DFT results

DD-PBE0 on HSE06 geometries run on Si, tellurium on a lattice site paired with sulfur on a lattice site, charge +1, spin 1/2, about Cs symmetry, nucleus: Si with 4 Si at 2.35 to 2.37 Å, 5.87 Å from the atom with the most spin, mean of 2 alike (remark: probably depends on the cell's size; sensitive to the k-mesh; the isotropic part lacks core polarization) finished: ²⁹Si isotropic hyperfine coupling constant = -15.8 MHz, silicon-29 dipolar hyperfine coupling constant (A∥ − A_iso)/2 = -0.49 MHz
r2SCAN meta-GGA run on amorphous multicomponent oxide with In, Ga and Zn cations in a mole ratio of 3:2:1, O atom (bonded to 2 In, 1 Ga and 1 Zn; 3.68 Å from the defect) at an O vacancy holding two H (charge +2; as one H on metal and a hydroxyl; the missing O was bonded to 2 In and 2 Ga; nearest metals Ga at 1.7 Å, In at 2.3 Å, In at 2.4 Å, Ga at 2.6 Å and In at 3.5 Å) (remark: such values missed their lab check; a learned potential made the glass) finished: ¹⁷O quadrupolar coupling constant C_Q = -2.19 MHz, EFG asymmetry parameter η = 0.73
ωB97X-D3(BJ) run on exchange reaction Hf(CH3)F3(g) + Al(CH3)3(g) → Hf(CH3)2F2(g) + Al(CH3)2F(g) finished: Hf–F interatomic distance for the bond that reacts in the first reactant = 1.91 Å, Hf–F Mayer bond order in the first reactant (reacting bond) = 0.98, net charge on the Hf atom in reactant 1 by Hirshfeld partitioning = 0.97 e, reacting Al-C bond distance in reactant 2 = 1.96 Å, Mayer bond order (MBO) of the reactive Al–C bond in the second reactant = 1.05, Hirshfeld partial charge on the Al atom of the second reactant = 0.59 e
RPBE//r2SCAN+rVV10 run on otherwise clean Si(001)-(2×1) with a Ge top layer, reaction B(C2H5)2* → BC2H5* + H* + C2H4(g) (β-hydride elimination; the group's β H atom goes to a surface Ge atom that is three or more bonds from its site) at the two atoms of one dimer (Ge-B(C2H5)2 and Ge-H), 2.36 nm² cell (remark: not checked against measurements) finished: reaction energy including product desorption = 2.10 eV
r2SCAN meta-GGA run on GaAs, gallium-site rhenium, in its lowest form at each charge finished: defect relaxation volume for q = 0 = -0.6 Å3, slope of the defect formation energy versus biaxial strain in the (001) plane (tensile positive) for charge state 0 = 3 meV/%, dE_f/dε (uniaxial stress ∥ [110], tensile ε > 0, q = 0) = 2 meV/%
PBE0-D3(BJ) on r2SCAN+rVV10 geometries run on amorphous sp²-bonded BN, reaction B-N + H2S → B-SH + H-N of one molecule with one B-N bond, at one 1.42 Å bond picked as typical, with the attacked B bonded to 3 N, and the leaving N to 3 B at angles of 102° and 115° to the bond (remark: barely checked against measurements; the glass is a bond-switching model; probably about 0.2 eV too low, to judge by coupled cluster on molecules; the attacked bond doesn't fully break) finished: TS energy (relative to the isolated molecule and bare glass) = 1.72 eV, activation barrier ΔE‡ referenced to the molecule's most stable precursor state at the bond = 1.78 eV
ωB97M-V/C-PCM//B3LYP-D4 run on the aqueous reaction CH3C(O)OOH + Si(OH)3(PH2) → CH3COOH + Si(OH)3(OPH2), undissociated molecules at 1 mol/L in pure water, no explicit solvent (remark: checked against only a few measurements) finished: ΔG of reaction (25 °C) = -411.1 kJ/mol
HSE06 hybrid DFT run on GaN, gallium-site beryllium, charge 0, spin 1/2, about C3v symmetry, nucleus: Ga with 4 N at 1.95 to 1.97 Å, 5.13 Å from the atom with the most spin, mean of 3 alike (remark: the isotropic part lacks core polarization) finished: ⁶⁹Ga A-tensor eigenvalue of least magnitude = -0.02 MHz, intermediate-magnitude principal value of the ⁶⁹Ga hyperfine tensor = -4.11 MHz, ⁶⁹Ga principal hyperfine coupling constant (largest in magnitude) = -4.21 MHz
HSE06 on r2SCAN+rVV10 geometries run on rock salt GaN with Cr on 8.33% of the cation sites, stress-free, one quasi-random Ga44Cr4N48 cell (remark: this method missed its lab check; an electronic state is unsure) finished: computed band gap (counting any defect levels) = 2.1 eV
HSE06-D3(BJ)//r2SCAN+rVV10 with a ωB97M-V cluster correction run on hydroxylated α-cristobalite SiO2(101) with 4.9 single silanols per nm², reaction O-Cu(dmap)* + H2O → O-Cu(OH)* + Hdmap (co-reactant's ligand exchange; following O-H* + Cu(dmap)2 → O-Cu(dmap)* + Hdmap; the grafted Cu is bonded to one O and one OH of the surface; dmap = 1-dimethylamino-2-propoxo), 1.63 nm² cell (remark: r2SCAN+rVV10 missed its lab check on barriers; the reference surface relaxed to a lower form) finished: activation energy from the adsorbed state = 0.99 eV, ETS − E(separated reactants) = 0.28 eV, reverse activation energy from the adsorbed products = 0.36 eV, ΔE‡_overall, largest rise from any state to a subsequent one, desorption step included = 2.12 eV
HSE06 hybrid DFT run on MgO, magnesium-site lithium paired with magnesium-site gallium, charge +1, spin 1/2, about Cs symmetry, nucleus: O with 6 Mg at 2.07 to 2.13 Å, 2.94 Å from the atom with the most spin, mean of 2 alike (remark: HSE06, which gave the structure, may spread the hole too far) finished: ¹⁷O A_iso = -1.48 MHz, ¹⁷O anisotropic hfi parameter (A∥ − a)/2 = -4.99 MHz, CQ(¹⁷O) = -0.67 MHz, EFG asymmetry parameter η = 0.47, local spin population from Voronoi analysis = 0.028 electrons, Np↑ − Np↓ in the atom's PAW sphere = 0.025 electrons
r2SCAN+rVV10 run on (0001) facet of LaF3, ligand transfer F* + AlCl3 → Cl* + AlFCl2, which hands Cl to a top La atom (originally bonded to 9 F), 1.33 nm² cell (remark: not checked against measurements) finished: adsorption energy before reaction (negative if bound) = -2.32 eV, E_rxn, isolated reactants to isolated products = -0.39 eV, E(adsorbed products) − E(separated reactants) = -2.88 eV, energy change on desorption of the gaseous product = 2.49 eV
HSE06 on r2SCAN+rVV10 geometries run on wurtzite AlN with Ca on 12.5% of the cation sites and Sn on 12.5% of the cation sites, stress-free, one quasi-random Al36Ca6Sn6N48 cell, lowest unconstrained path found for polarization reversal in 48 formula units (remark: not checked against measurements) finished: barrier height for polarization switching = 66.7 meV per formula unit
rev-vdW-DF2 run on cyclo[CH2CHCHCH2CHCHCHCH]_ad + O_ad → cyclo[CH2CHCHCHCHCHCHCH]_ad + OH_ad on the (100) surface of Rh finished: breaking C-H bond distance at the TS = 1.33 Å, TS H···O distance (bond formation) = 1.30 Å, abs(ν_imag) at the TS, rigid slab = 1442 cm^-1, net atomic Bader charges summed over the adsorbate in the transition state = -0.81 e, change in forward activation energy on including zero-point energy = -0.13 eV
r2SCAN meta-GGA run on a-In-Zn-O (cation ratio In:Zn = 1:5), Zn atom (bonded to 4 O; 3.78 Å from the defect) at an O vacancy (charge +2; the missing O was bonded to 1 In and 3 Zn; nearest metals Zn at 1.7 Å, Zn at 1.9 Å, Zn at 2.5 Å, In at 2.7 Å and Zn at 3.3 Å) (remark: such values missed their lab check; a learned potential made the glass; includes a lasting rearrangement of the glass) finished: ⁶⁷Zn quadrupole coupling constant (C_Q) = -11.1 MHz, EFG asymmetry parameter η = 0.84
harmonic transition-state theory on rev-vdW-DF2 run on dissociation step Al(N(CH3)2)F_ads → Al(N(CH3)2)_ads + F_ads at the Al/Ru-terminated (110) face of RuAl (remark: this method missed its lab check on barriers) finished: log10 of the rate constant of the forward reaction in s⁻¹ at 200 °C = 4.0, log10 of the rate constant of the forward reaction in s⁻¹ at 300 °C = 5.7, log10 of the rate constant of the forward reaction in s⁻¹ at 400 °C = 6.9, base-10 logarithm of the per-site reverse rate constant in s⁻¹ at 300 °C and unit coverages = 12.6